- a-Ga-Zn-O (cation ratio Ga:Zn = 1:1), Zn atom (bonded to 4 O; 3.55 Å from the defect) at an O vacancy holding two H (charge 0; as two H on metals; the missing O was bonded to 2 Ga and 1 Zn; nearest metals Ga at 1.8 Å, Zn at 1.9 Å, Ga at 2.2 Å, Zn at 3.2 Å and Ga at 3.2 Å): HSE06 on r2SCAN geometries (remark: such values missed their lab check; a learned potential made the glass) ⁶⁷Zn quadrupolar coupling constant C_Q 17.3 MHz
- the reaction Ru(CH2CHCH2)2(cod)(g) + 14 (CH3)2NNH2(g) → Ru(s) + 14 CH3NCH2(g) + 14 HCN(g) + 25 H2(g), cod: 1,5-cyclooctadiene: CCSD(T) with measured sublimation enthalpies 298 K reaction enthalpy 16.57 eV
- Lu + Os system (two neutral atoms in free space), lowest-energy state found, classical scattering from the repulsive branch, as a function of c.m. collision energy: scalar-relativistic r2SCAN (remark: not checked against measurements) momentum-transfer cross section at 100 eV 4.92 Å², momentum-transfer cross section at 300 eV 3.40 Å², momentum-transfer cross section at 1000 eV 2.10 Å², momentum-transfer cross section at 3000 eV 1.25 Å²
- initially clean Ge(100)-p(2×2) with buckled dimers after adsorption of 3.1 Br atoms per nm², simulation cell with a 1.28 nm² cross-section parallel to the surface: r2SCAN+rVV10 (remark: this method missed its lab check on level shifts) E$_{vac}$(modified) − E$_{vac}$(unmodified), each relative to the potential deep in the slab 0.74 eV